DFT results

- RhNd2Si3 in P6/mmm: r²SCAN phonon energy ħω below which 50% of the resistivity ρ(77 K) arises 13 meV
- LaZr2Pd9 in P4/mmm: r²SCAN phonon energy ħω below which 50% of the resistivity ρ(77 K) arises 15 meV
- SrAu2Al2 in P4/nmm: r²SCAN phonon energy ħω below which 50% of the resistivity ρ(77 K) arises 6.5 meV
- skutterudite NiSb3: r²SCAN phonon energy ħω below which 50% of the resistivity ρ(77 K) arises 11 meV
- Ti2P in P-62m: r²SCAN phonon energy ħω below which 50% of the resistivity ρ(77 K) arises 22 meV
- InSc6S4 in Cmcm: r²SCAN phonon energy ħω below which 50% of the resistivity ρ(77 K) arises 16 meV
- AlCuIrMg3Y3 in P-6: PBEsol + spin-orbit coupling phonon energy ħω below which 50% of the resistivity ρ(77 K) arises 9.3 meV
- SnGa7Ba2 in P-4m2: PBEsol + spin-orbit coupling phonon energy ħω below which 50% of the resistivity ρ(77 K) arises 9.2 meV
- Zr6Bi2P in P-62m: PBEsol + spin-orbit coupling phonon energy ħω below which 50% of the resistivity ρ(77 K) arises 13 meV
- CuIr2La2 in Immm: PBEsol + spin-orbit coupling phonon energy ħω below which 50% of the resistivity ρ(77 K) arises 7.8 meV
- SnHf2C MAX phase: r²SCAN phonon energy ħω below which 50% of the resistivity ρ(77 K) arises 13 meV
- Ni2LaB2C in I4/mmm: r²SCAN phonon energy ħω below which 50% of the resistivity ρ(77 K) arises 17 meV
- Ag2La in Imma: r²SCAN phonon energy ħω below which 50% of the resistivity ρ(77 K) arises 7.5 meV
- PdMg3 in P63cm: r²SCAN phonon energy ħω below which 50% of the resistivity ρ(77 K) arises 9.3 meV
- La3As2Te in P-3m1: PBEsol + spin-orbit coupling phonon energy ħω below which 50% of the resistivity ρ(77 K) arises 14 meV
- Al4Ga2AgLa in P4/mmm: r²SCAN phonon energy ħω below which 50% of the resistivity ρ(77 K) arises 10 meV
- half-Heusler RuZrSb: r²SCAN phonon energy ħω below which 50% of the resistivity ρ(77 K) arises 14 meV
- BiAg3Se4 in I-42m: r²SCAN phonon energy ħω below which 50% of the resistivity ρ(77 K) arises 4.2 meV
- TiMo4 in R-3m: r²SCAN phonon energy ħω below which 50% of the resistivity ρ(77 K) arises 23 meV
- ScTe4 in P4/mcc: r²SCAN phonon energy ħω below which 50% of the resistivity ρ(77 K) arises 8.4 meV
- In3CuPt2La3 in P-62m: PBEsol + spin-orbit coupling phonon energy ħω below which 50% of the resistivity ρ(77 K) arises 10 meV
- NbTi2Si2 in P4/mbm: r²SCAN phonon energy ħω below which 50% of the resistivity ρ(77 K) arises 22 meV
- SnLu3C in Pm-3m: PBEsol + spin-orbit coupling phonon energy ħω below which 50% of the resistivity ρ(77 K) arises 11 meV
- Nb3N2 in R-3c: r²SCAN phonon energy ħω below which 50% of the resistivity ρ(77 K) arises 21 meV
- CdCu2 Laves phase in P63/mmc: r²SCAN phonon energy ħω below which 50% of the resistivity ρ(77 K) arises 11 meV
- TiP-type HfP: r²SCAN phonon energy ħω below which 50% of the resistivity ρ(77 K) arises 14 meV
- NiAs-type BiNi: PBEsol + spin-orbit coupling phonon energy ħω below which 50% of the resistivity ρ(77 K) arises 10 meV
- WN in Pm-3m: PBEsol + spin-orbit coupling phonon energy ħω below which 50% of the resistivity ρ(77 K) arises 17 meV
- half-Heusler LiInSn in F-43m: PBEsol + spin-orbit coupling phonon energy ħω below which 50% of the resistivity ρ(77 K) arises 4.5 meV
- PtLaGe in I41md: r²SCAN phonon energy ħω below which 50% of the resistivity ρ(77 K) arises 8.5 meV
- CsCl-type FeTi: r²SCAN phonon energy ħω below which 50% of the resistivity ρ(77 K) arises 23 meV
- LiO2 in Immm: r²SCAN phonon energy ħω below which 50% of the resistivity ρ(77 K) arises 17 meV